At the DFT (PBEsol) level, a 2-atom Ir cluster on Pt(111) (lowest form found, unreacted with the surface) (remark: the same calculation in r2SCAN+rVV10 missed its lab check) shows a binding energy per atom relative to isolated adatoms (positive = bound) of 0.60 eV, a detachment energy of one atom to an isolated adatom of 1.21 eV, an E_form per atom (vs. bulk metal) of 2.19 eV and an average energy per atom needed to remove all atoms of the cluster from the surface to vacuum as free atoms of 6.18 eV.
According to DFT (PBEsol), a 2-atom platinum nucleus on the clean TaC(100) surface (most favorable adsorption geometry found, cluster unreacted with the surface) (remark: the same calculation in r2SCAN+rVV10 missed its lab check) has a binding energy per atom relative to isolated adatoms (positive = bound) of 0.38 eV, a detachment energy of one atom to an isolated adatom of 0.76 eV and an E_form per atom (vs. bulk metal) of 0.64 eV.